Within HLE17, H6VO3F3 [R3m] is found to have a largest spin moment on one atom of 1.929 μB and a median energy of the optical transitions of 13.05 eV.